magnesium oxide (MgO), Ti-vacancy pair (Ti_Mg–V_O), charge +1, spin 1/2, about C2v symmetry, nucleus: Mg with 5 O at 2.06 to 2.10 Å, 4.23 Å from the atom with the most spin by PBEsol on HSE06 geometries (remark: the isotropic part lacks core polarization) → ²⁵Mg Fermi contact term a_iso 2.77 MHz, b(²⁵Mg) = (A∥ − a)/2 0.11 MHz